The reaction Ru(EtCp)2 → Ru(EtCp)* + EtCp* (Ru(EtCp)2 = bis(ethylcyclopentadienyl)ruthenium) on pristine W(110) (1.13 nm² cell) was studied in rev-vdW-DF2//r2SCAN+rVV10 (remark: r2SCAN+rVV10 missed its lab check on barriers; a higher saddle may lie on the way; crowded by its periodic images), where its ΔE_TS (vs. separated reactants) equals -2.89 eV.
Within optB88-vdW//r2SCAN+rVV10, the reaction [C5H14NSi]* + Ta(NtBu)(NMe2)3 → NMe2* + [C5H14NSi]Ta(NtBu)(NMe2)2* (Ta(NtBu)(NMe2)3 = (tert-butylimido)tris(dimethylamido)tantalum) at a full inhibitor layer of (dimethylamino)trimethylsilane (bound by SiMe3(NMe2) → SiC5H14N* + ½ H2; 1.9 per nm²) on pristine Ru(0001) (1.57 nm² cell) (remark: not checked against measurements; from a constrained structure, not a true saddle) is found to have a ΔE_TS (vs. separated reactants) of 2.07 eV and an activation barrier from the adsorbed state of 2.73 eV.
The reaction NH2* + aniline → NHPh* + NH3 on (101) surface of α-cristobalite SiO₂ at a coverage of 4.9 NH₂ nm⁻² (1.63 nm² cell) was studied in ωB97M-V//r2SCAN+rVV10 with a CCSD(T) cluster correction (remark: r2SCAN+rVV10 missed its lab check on barriers; the slab has a lower form; the surface is metastable, as it has a lower form), where its ΔE_TS (vs. separated reactants) equals 0.99 eV.
The etch step (*Si)GeCl3 + Cl(g) → *Si• + GeCl4(g) (Cl• breaking the last Ge-Si back bond, from the Ge side) on Si(111):H with one H per top Si (1.15 nm² cell) was studied in RPBE//r2SCAN+rVV10 (remark: r2SCAN+rVV10 missed its lab check on barriers; semilocal DFT tends to lower or remove radicals' barriers; the saddle covers only a later part of the step; without the halogen atom's spin-orbit coupling), where its apparent activation barrier relative to the separated reactants equals -0.29 eV.
The reaction Hf(MeCp)2Me2 → Hf(MeCp)2Me* + Me* (Hf(MeCp)2Me2 = dimethylbis(methylcyclopentadienyl)hafnium) on amorphous Al₂O₃ with 7.2 OH/nm² (2.22 nm² cell) was studied in ωB97M-V//r2SCAN+rVV10 (remark: r2SCAN+rVV10 missed its lab check on barriers; a lower path may exist; one patch of a glass that a learned potential made; the slab has a lower form), where its ΔE_TS (vs. separated reactants) equals -0.14 eV.
The reaction MoCl5 → MoCl4* + Cl* at a full inhibitor layer of aniline (bound by aniline → C6H6N* + H*; 1.7 per nm²), less one molecule per cell, on bare amorphous HfO2 (1.19 nm² cell) was studied in optB88-vdW//r2SCAN+rVV10 (remark: not checked against measurements; its electronic state is in doubt; one patch of a glass that a learned potential made; the reference layer relaxed to a lower form), where its ΔE_TS (vs. separated reactants) equals -2.31 eV and its activation barrier from the adsorbed state equals 0.52 eV.
Within r2SCAN on r2SCAN+rVV10 geometries, the reaction Si-Si + H2O → Si-OH + H-Si of one molecule with one Si-Si bond in amorphous Si₄₄O₆₆ cell representing SiOₓ at x = 1.5 (at one 2.31 Å bond picked as typical, with the attacked Si bonded to 1 O and 3 Si, and the leaving Si to 3 O and 1 Si at angles of 105°, 111° and 116° to the bond) (remark: barely checked against measurements; the glass is a bond-switching model; other bonds change too; probably about 0.2 eV too low, to judge by coupled cluster on molecules) is found to have a saddle-point energy (isolated molecule + pristine glass taken as zero) of 2.04 eV and a reaction barrier measured from the molecule's most stable state beside the bond of 2.48 eV.
The reaction MoCl5 → MoCl4* + Cl* at a full inhibitor layer of trimethoxy(propyl)silane (bound by Si(nPr)(OMe)3 + H* → SiC5H13O2* + CH4O; 2.0 per nm²) on amorphous TiO₂ with 4.1 OH/nm² (1.46 nm² cell) was studied in HSE06-D3(BJ)//r2SCAN+rVV10 (remark: not checked against measurements; from a constrained structure, not a true saddle; one patch of a glass that a learned potential made; the true top may be higher), where its ΔE_TS (vs. separated reactants) equals -1.13 eV and its ΔE_TS, inhibited minus uninhibited surface, each at its best site equals 0.44 eV.